MgPd2As (Pnma, #62) / DFT-r2SCAN / lattice constant a: 6.659 Å / lattice constant b: 7.120 Å / lattice constant c: 5.616 Å
NbCo2Ga (Fm-3m, #225), cadmium replacing gallium (Cd_Ga), 1/8 substitution / DFT-r2SCAN / lattice constant a: 5.945 Å / mean distance from the doped site to its 8 nearest neighbours: 2.641 Å / change in volume per atom: 1.065 %
Zn13Al2 (R-3m, #166) / DFT-r2SCAN / lattice constant a: 7.084 Å / lattice constant c: 17.21 Å
ilmenite-type CaSnO3, iron replacing tin (Fe_Sn), 1/8 substitution / DFT-r2SCAN / lattice constant a: 5.470 Å / lattice constant c: 15.26 Å / mean distance from the doped site to its 6 nearest neighbours: 1.983 Å / change in volume per atom: -1.403 %
α-rhombohedral B, substitutional beryllium (Be_B) (6-fold site), Be doping level: 8.33% / DFT-PBEsol / lattice constant a: 4.849 Å / lattice constant c: 12.96 Å / mean distance from the doped site to its 6 nearest neighbours: 1.879 Å / change in volume per atom: 3.430 %
Sb2STe2, ultrathin sheet / DFT-HSE06 / lattice constant a: 4.132 Å / lattice constant b: 7.512 Å / height between the outermost atoms: 7.620 Å
Mo7Ni (Im-3m, #229), platinum replacing nickel (Pt_Ni), 1/4 substitution / DFT-PBEsol / lattice constant a: 6.201 Å / mean distance from the doped site to its 8 nearest neighbours: 2.750 Å / change in volume per atom: 0.819 %
SrAuAl4Ge2 (R-3m, #166) / DFT-r2SCAN / lattice constant a: 4.211 Å / lattice constant c: 33.08 Å
AcHBrI (R3m, #160) / rev-vdW-DF2 / lattice constant a: 4.319 Å / lattice constant c: 22.24 Å
MgCu8In3 (Cm, #8), cadmium replacing indium (Cd_In) (next to 12 Cu, 1 In and 3 Mg), 1/9 substitution / DFT-r2SCAN / lattice constant a: 8.588 Å / lattice constant b: 4.952 Å / lattice constant c: 8.615 Å / mean distance from the doped site to its 16 nearest neighbours: 2.929 Å / change in volume per atom: -0.072 %
RuSn (Cmmm) / DFT-PBEsol / lattice constant a: 5.561 Å / lattice constant b: 9.629 Å / lattice constant c: 4.323 Å / density: 9.459 g/cm³ / mean distance to the nearest neighbour: 2.707 Å / mean distance from Ru to its 10 nearest neighbours: 2.745 Å
MgCoO3 (R-3, #148), nitrogen replacing oxygen (N_O), 1/24 substitution / DFT-r2SCAN / lattice constant a: 4.885 Å / lattice constant c: 13.59 Å / change in volume per atom: 0.691 %